- Mn4FeSi3 in P-31m, j: 1.0, double counting: fixed, kelvin: 600: r²SCAN+DMFT at 600 K with J = 1 eV and a fixed double counting, paramagnetic DMFT-calculated electronic gap of the paramagnet 0.0 eV, largest screened local moment along one axis from paramagnetic DMFT 2.90 μB, largest unscreened (instantaneous) local moment along one axis within DMFT 3.22 μB
- Mn2FeRh in F-43m, cubic, double counting: fixed, kelvin: 600: r²SCAN+DMFT at 600 K with a fixed double counting, paramagnetic DMFT-calculated electronic gap of the paramagnet 0.0 eV, largest screened local moment along one axis from paramagnetic DMFT 3.45 μB, largest unscreened (instantaneous) local moment along one axis within DMFT 3.64 μB
- antiperovskite Fe3NiN, double counting: fixed, kelvin: 600: r²SCAN+DMFT at 600 K with a fixed double counting, paramagnetic DMFT-calculated electronic gap of the paramagnet 0.0 eV
- V3AsTe3 in P6_3/m, hexagonal, double counting: following, kelvin: 600: r²SCAN+DMFT at 600 K, paramagnetic DMFT-calculated electronic gap of the paramagnet 0.0 eV
- HfFeGe in P-62m, hexagonal, double counting: fixed, kelvin: 600: r²SCAN+DMFT at 600 K with a fixed double counting, paramagnetic DMFT-calculated electronic gap of the paramagnet 0.0 eV
- full-Heusler Co2MnAl, double counting: fixed, kelvin: 600: r²SCAN+DMFT at 600 K with a fixed double counting, paramagnetic DMFT-calculated electronic gap of the paramagnet 0.0 eV, largest screened local moment along one axis from paramagnetic DMFT 3.18 μB, largest unscreened (instantaneous) local moment along one axis within DMFT 3.41 μB
- CeVO3 in Pnma, orthorhombic, double counting: following, kelvin: 600: PBEsol+DMFT at 600 K with no 4f levels on trivalent Ce, paramagnetic DMFT-calculated electronic gap of the paramagnet 0.8 eV, largest screened local moment along one axis from paramagnetic DMFT 1.92 μB, largest unscreened (instantaneous) local moment along one axis within DMFT 2.13 μB
- MnCoAl2 in P4/mmm, tetragonal, double counting: fixed, kelvin: 600: r²SCAN+DMFT at 600 K with a fixed double counting, paramagnetic DMFT-calculated electronic gap of the paramagnet 0.0 eV, largest unscreened (instantaneous) local moment along one axis within DMFT 2.65 μB
- MnCo10B3 in Fm-3m, cubic, double counting: fixed, kelvin: 600: r²SCAN+DMFT at 600 K with a fixed double counting, paramagnetic DMFT-calculated electronic gap of the paramagnet 0.0 eV, largest screened local moment along one axis from paramagnetic DMFT 3.21 μB, largest unscreened (instantaneous) local moment along one axis within DMFT 3.47 μB
- Fe7Ni5 in Cmmm, double counting: fixed, kelvin: 600: r²SCAN+DMFT at 600 K with a fixed double counting, paramagnetic DMFT-calculated electronic gap of the paramagnet 0.0 eV
- Ti2Co21B6 in Fm-3m, cubic, double counting: fixed, kelvin: 600: r²SCAN+DMFT at 600 K with a fixed double counting, paramagnetic DMFT-calculated electronic gap of the paramagnet 0.0 eV
- ScMn2B2 in I4/mmm, tetragonal, double counting: fixed, kelvin: 600: r²SCAN+DMFT at 600 K with a fixed double counting, paramagnetic DMFT-calculated electronic gap of the paramagnet 0.0 eV
- Fe5Ge2 in C2/m, monoclinic, double counting: fixed, kelvin: 600: r²SCAN+DMFT at 600 K with a fixed double counting, paramagnetic DMFT-calculated electronic gap of the paramagnet 0.0 eV, largest screened local moment along one axis from paramagnetic DMFT 1.66 μB, largest unscreened (instantaneous) local moment along one axis within DMFT 2.26 μB
- HfMnSb2 in P-3m1, trigonal, double counting: fixed, kelvin: 600: r²SCAN+DMFT at 600 K with a fixed double counting, paramagnetic DMFT-calculated electronic gap of the paramagnet 0.0 eV, largest screened local moment along one axis from paramagnetic DMFT 3.59 μB, largest unscreened (instantaneous) local moment along one axis within DMFT 3.73 μB
- NiIrO4 in Cmmm, double counting: following, kelvin: 600: r²SCAN+DMFT at 600 K, paramagnetic DMFT-calculated electronic gap of the paramagnet 0.0 eV
- Fe21Al2B6 in Fm-3m, cubic, j: 1.0, double counting: fixed, kelvin: 600: r²SCAN+DMFT at 600 K with J = 1 eV and a fixed double counting, paramagnetic DMFT-calculated electronic gap of the paramagnet 0.0 eV, largest screened local moment along one axis from paramagnetic DMFT 2.38 μB, largest unscreened (instantaneous) local moment along one axis within DMFT 2.68 μB